{"formula": "monoclinic HfO2, space group P21/c, anion-doped with nitrogen (3.12% of anion sites) and containing 1.56% compensating oxygen vacancies", "case": "lattice-matched to the (001) plane of the polar phase at -2% biaxial strain, in its own lowest-energy orientation, Hf32O61N2 supercell", "xc": "r2SCAN+rVV10", "average Bader charge of Hf [e]": 2.70, "average Bader charge of N [e]": -1.75, "average Bader charge of O [e]": -1.36}